Simulation summary

Li in Im-3m, No. 229 was studied in PBEsol, where its density of states within about 0.4 eV of the Fermi level equals 0.485 states/eV per atom.
Within r2SCAN, a neutral missing Ti atom (site 2 of 2) in C5 Nb1 Ta2 Ti2 in Cm, No. 8 (30-atom simulation cell) is found to have a density of states within about 0.4 eV of the Fermi level of 0.244 states/eV per atom.
Within optB88-vdW, 4H-NbSe2 in P-6m2, No. 187 (remark: doubtful) is found to have a density of states within about 0.4 eV of the Fermi level of 0.714 states/eV per atom.
A substitutional Sb impurity at the S site (next to 3 Mo) in Mo1 S4 Ti1 in P-6m2, No. 187 (1-in-16 replacement) was studied in GFN1-xTB (tight binding), where its density of states within about 0.4 eV of the Fermi level equals 0.690 states/eV per atom.
Within r2SCAN, a substitutional Al impurity at the Si site (next to 2 Ge, 4 Ti and 3 Zr) in ordered Zr0.5Ti0.5Si0.5Ge0.5 in Pm, No. 6 (x_Al = 25%) is found to have a density of states within about 0.4 eV of the Fermi level of 0.400 states/eV per atom.
Within r2SCAN, a substitutional Ta impurity at the Zr site in D023 ZrAl3 (x_Ta = 25%) is found to have a density of states within about 0.4 eV of the Fermi level of 0.258 states/eV per atom.
A neutral Bi antisite on the In site (14-fold site) in Bi1 In2 in P6_3/mmc, No. 194 (36-atom simulation cell) was studied in r2SCAN+D4, where its density of states within about 0.4 eV of the Fermi level equals 0.437 states/eV per atom.
Within r2SCAN+SOC, Ni substituting for Rh in B2 RhAl in Pm-3m (1 in 16) is found to have a density of states within about 0.4 eV of the Fermi level of 0.332 states/eV per atom.
Within r2SCAN, Cd substituting for Ga in GaAlNAs in P3m1 (1 in 9) is found to have a density of states within about 0.4 eV of the Fermi level of 0.129 states/eV per atom.
Within PBEsol, a substitutional Ga impurity at the Ge site in C1 Ge1 Si1 Sn1 in P6_3mc, No. 186 (1-in-8 replacement) is found to have a density of states within about 0.4 eV of the Fermi level of 0.102 states/eV per atom.
ordered Hf0.5Zr0.5N in Pmma, No. 51 was studied in revPBE, where its density of states within about 0.4 eV of the Fermi level equals 0.257 states/eV per atom.
Hf substituting for Nb (next to 3 C) in Nb4CN in P21/m (12.5% Hf) was studied in r2SCAN, where its density of states within about 0.4 eV of the Fermi level equals 0.387 states/eV per atom.
A neutral missing Ga atom (site 2 of 2) in ordered Ga1.5Al0.5NAs in Cmm2, No. 35 (32-atom simulation cell) was studied in revPBE+D3(BJ) (remark: doubtful), where its density of states within about 0.4 eV of the Fermi level equals 0.177 states/eV per atom.
Within PBE+D3(BJ), a neutral Pt antisite on the Se site (site 2 of 2) in Pt3 S2 Se4 in P-3m1, No. 164 (36-atom simulation cell) is found to have a density of states within about 0.4 eV of the Fermi level of 0.208 states/eV per atom.
A substitutional Cl impurity at the S site (site 1 of 2) in ordered PtS0.5Se0.75Te0.75 in P3m1, No. 156 (x_Cl = 25%) was studied in PBEsol, where its density of states within about 0.4 eV of the Fermi level equals 0.392 states/eV per atom.
Within GFN1-xTB (tight binding), Nb substituting for Mo in ZrMoS4 in P-6m2 (25% Nb) (remark: doubtful: it relaxed to a cell whose proportions differ from the given one's by over 8%) is found to have a density of states within about 0.4 eV of the Fermi level of 0.486 states/eV per atom.
Within GFN1-xTB (tight binding), a neutral missing P atom in B3 N2 P1 in P3m1, No. 156 (24-atom simulation cell) is found to have a density of states within about 0.4 eV of the Fermi level of 0.185 states/eV per atom.
A substitutional Bi impurity at the Ti site in Mo1 S3 Se1 Ti1 in P3m1, No. 156 (1-in-4 replacement) was studied in PBE+D3(BJ), where its density of states within about 0.4 eV of the Fermi level equals 0.308 states/eV per atom.
Ba1 Eu1 O2 in P4/mmm, No. 123 was studied in PBE (remark: doubtful), where its density of states within about 0.4 eV of the Fermi level equals 0.518 states/eV per atom, its spin polarisation near the Fermi level equals 82.37 % and its energy of mixing from EuO and BaO in the Fm-3m structure equals 96.38 meV/atom.
A substitutional Cu impurity at the Fe site (site 3 of 3) in Fe7 Ru1 in P-6m2, No. 187 (1-in-21 replacement) was studied in PBEsol (remark: doubtful: it relaxed to a cell whose proportions differ from the given one's by over 8%), where its density of states within about 0.4 eV of the Fermi level equals 1.195 states/eV per atom, its spin polarisation near the Fermi level equals 4.89 %, its net spin moment of the cell equals 6.279 μB and its largest spin moment on one atom equals 1.338 μB.
Within SCAN, C3 Si5 Sn2 in Cm, No. 8 is found to have a density of states within about 0.4 eV of the Fermi level of 0.178 states/eV per atom.
A neutral C interstitial in Co3NiSi8 in I4/mmm (24-atom cell) was studied in PBE, where its density of states within about 0.4 eV of the Fermi level equals 0.196 states/eV per atom.
Within PBE, As2 La1 Ru2 in I4/mmm, No. 139 is found to have a density of states within about 0.4 eV of the Fermi level of 0.536 states/eV per atom.
A neutral Ti antisite on the Si site (site 6 of 8) in Hf1 Si8 Ta1 Ti2 in Pm, No. 6 (24-atom simulation cell) was studied in PBEsol, where its density of states within about 0.4 eV of the Fermi level equals 0.389 states/eV per atom.
Within LDA, a substitutional Au impurity at the Fe site in a sheet of Fe1 S1 (x_Au = 12.5%) is found to have a density of states within about 0.4 eV of the Fermi level of 0.471 states/eV per atom.
Within PBE, a substitutional vanadium impurity at the Ta site in C4 Si3 Ta1 in P3m1, No. 156 (1-in-4 replacement) is found to have a density of states within about 0.4 eV of the Fermi level of 0.216 states/eV per atom, a spin polarisation near the Fermi level of -6.01 %, a net spin moment of the cell of 1.551 μB and a largest spin moment on one atom of 0.515 μB.
Ge substituting for Sn in A15 Zr3Sn in Pm-3n (25% Ge) was studied in r2SCAN, where its density of states within about 0.4 eV of the Fermi level equals 1.141 states/eV per atom.
Within PBEsol, a neutral missing Cu atom in L12 Cu3Pt (32-atom simulation cell) is found to have a density of states within about 0.4 eV of the Fermi level of 0.443 states/eV per atom.
A substitutional Sb impurity at the Ge site (site 1 of 3) in ordered Sn0.5Ge0.5 in P3m1, No. 156 (1-in-12 replacement) was studied in r2SCAN, where its density of states within about 0.4 eV of the Fermi level equals 0.161 states/eV per atom.
Within MS2, a neutral Ta antisite on the W site in N4 Ta3 W1 in P-6m2, No. 187 (32-atom simulation cell) is found to have a density of states within about 0.4 eV of the Fermi level of 0.217 states/eV per atom.
Within PBE, Cu1 P3 Si2 in P3m1, No. 156 is found to have a density of states within about 0.4 eV of the Fermi level of 0.373 states/eV per atom.
Al substituting for C in Ge3C in P-4m2 (1 in 8) was studied in GFN1-xTB (tight binding), where its density of states within about 0.4 eV of the Fermi level equals 0.136 states/eV per atom.